Simulation summary

[r2SCAN on r2SCAN+rVV10 geometries] (-111)-oriented monoclinic HfO2 after surface hydroxylation (2.3 × 10¹⁴ terminal and 2.3 × 10¹⁴ bridging OH groups/cm²), adsorbed product of the step O-H* + Hf(OtBu)4 → O-Hf(OtBu)3* + tBuOH, coverage 0.76 × 10¹⁴ cm⁻² (remark: the product may have lower forms): shift of the vacuum level by the adsorbate (relative to the adsorbate-free surface) = -0.96 eV
[r2SCAN on r2SCAN+rVV10 geometries] clean amorphous Al2O3 surface, intact adsorbed HfCl4, coverage 0.90 × 10¹⁴ cm⁻² (remark: one small patch, and a learned potential made the glass; at best metastable, as a reacted form is lower): shift of the vacuum level by the adsorbate (relative to the adsorbate-free surface) = 0.59 eV
[r2SCAN on r2SCAN+rVV10 geometries] (101)-oriented α-cristobalite SiO2 with a single-silanol surface concentration of 4.9 × 10¹⁴ cm⁻², intact adsorbed GaF3, coverage 0.61 × 10¹⁴ cm⁻²: shift of the vacuum level by the adsorbate (relative to the adsorbate-free surface) = 0.48 eV
[r2SCAN on r2SCAN+rVV10 geometries] silicon (100) surface in the 2×1 reconstruction with one hydrogen atom bonded to each dimer atom, reacted N2O (split into N2 (with no bond to the surface) and O (on Si)), coverage 0.85 × 10¹⁴ cm⁻² (remark: other products may be lower): shift of the vacuum level by the adsorbate (relative to the adsorbate-free surface) = 0.07 eV